* monteponite (cadmium(II) oxide): HSE06 computed bandgap energy 0.93 eV [experiment: optical gap 2.1 eV (mostly optical gaps, may exceed electronic gap)]
* cubic ZnRa2SeO6 [Fm-3m], using the Ra2ZnTeO6 cell parameters: revTPSS near-Fermi-level density of states (DOS, window half-width ≈ 0.2 eV) 0.417 states/eV per atom
* hexagonal AlTa2TiC2 [P6_3/mmc], using the TiMo2AlC2 cell parameters: rev-vdW-DF2 computed bandgap energy 0.00 eV
* tetragonal ZrGeSb [P4/nmm], under uniaxial strain of +2% in the [001] direction, other dimensions fixed: SevenNet-l3i5 (machine-learned potential) (remark: without LO-TO splitting) maximum zone-center phonon frequency (no LO-TO splitting) 164 1/cm
* trigonal Mn2YO6 [P-31m]: PBEsol second-order elastic constant C13 121.3 GPa, second-order elastic constant C33 210.3 GPa, second-order elastic constant C44 74.22 GPa, maximum spin magnetic moment on a single atom 2.075 μ_B, Poisson's ratio (Voigt–Reuss–Hill average) 0.328, vL (polycrystal) 7.304 km/s
* β-cristobalite silicon dioxide [I-42d], biaxial ε∥ = -0.8%, (001) plane: HSE06 εzz (z normal to the (001) plane) 0.338 %
* trigonal Bi2Au2CaBa [P-3m1], using the BaCaAu2Sb2 cell parameters: r²SCAN (remark: without LO-TO splitting) maximum zone-center phonon frequency (no LO-TO splitting) 189 1/cm
* 2H-WS2 [P63/mmc], -0.75% biaxial strain in the (0001) plane: LDA energy difference ΔE with respect to the unstrained lattice 1.919 meV atom⁻¹, mean in-plane stress σ∥ (positive = tensile) -2.420 GPa
* Zr3PdZn2 [P4/mmm]: MACE-MPA-0 (machine-learned potential) frequency of the lowest Γ-point optical mode (negative values denote imaginary frequencies) 76.03 1/cm
* hexagonal GaPdNb [P-6m2]: PET-OMat-S (machine-learned potential) (remark: without LO-TO splitting) maximum zone-center phonon frequency (no LO-TO splitting) 233 1/cm
* hexagonal ZrTa2N3 [P6_3/mmc]: r²SCAN+SOC ΔHf -1.18 eV per atom
* monoclinic InPdAu4 [C2/m]: r²SCAN near-Fermi-level density of states (DOS, window half-width ≈ 0.2 eV) 0.306 states/eV per atom, intraband plasma frequency ωp (isotropic average) 7.112 eV, (ρλ)_avg over directions 10.44 10⁻¹⁶ Ω m²